compound & symmetry & case & functional & DOS within ~0.4 eV of EF [states/eV per atom] \\
\hline
In3PSb2 & P-3m1, no. 164 & Ge substituting for P, 1 in 4 & HISS & 0.397 \\